## Ge2As2Te5 (No. 164), at 2 GPa
HSE06@PBE results
theoretical band gap: 0.35 eV

## Ba2ZrTiO6 (Fm-3m), +3% biaxial strain in the (001) plane
rigid-ion Morse (force field) results
energy relative to the unstrained cell: 18.74 meV/atom
mean in-plane stress, positive in tension: 6.889 GPa

## 2H-WSe2, +2% (0001) biaxial strain, out-of-plane dimension fixed
r2SCAN0 results
theoretical band gap: 2.12 eV
experiment: unstrained WSe2 (layer-type, P63/mmc): band gap = 1.2 eV

## MoIr (No. 187)
r2SCAN results
formation energy: -0.20 eV/atom

## ordered In0.25Ga0.75Sb (No. 160), at 4 GPa
PBE results
lattice constant a: 4.353 Å
lattice constant c: 42.73 Å
density: 5.761 g/cm³
mean distance to the nearest neighbour: 2.641 Å
shortest distance from Ga to its first shell of neighbours: 2.617 Å
longest distance from Ga to its first shell of neighbours: 2.649 Å

## ScCu2InO4 (No. 12), biaxial ε_∥ = -0.75%, (001) plane
PBEsol results
lattice constant a: 11.47 Å
lattice constant b: 3.229 Å
lattice constant c: 5.699 Å
density: 5.584 g/cm³
mean distance to the nearest neighbour: 1.890 Å
shortest distance from O to its first shell of neighbours: 1.806 Å

## MoFeCo2P2 (P-62m), +1% uniaxial strain along [0001]
PBE results
volume: 11.6 Å³/atom

## antiperovskite Sc3InN (Pm-3m), -1% biaxial strain in the (001) plane
MS2 results
density of states within about 0.2 eV of the Fermi level: 0.482 states/eV per atom

## Hg2FI (I4mm)
r2SCAN results
hole mass (harmonic mean over directions): 0.723 m_e

## FeBi (No. 63)
PBE results
remark: not the ground state
density: 10.65 g/cm³
mean distance to the nearest neighbour: 2.759 Å
lattice constant a: 3.953 Å
lattice constant b: 7.610 Å
lattice constant c: 5.488 Å
mean distance from the Bi site to its 6 nearest neighbours: 2.778 Å

## Pt8Bi2Te (No. 123), at 4.5 GPa
PBEsol results
change in volume: -2.381 %

## AsAl2BN4 (No. 8), at 4 GPa
PBEsol results
volume: 9.3 Å³/atom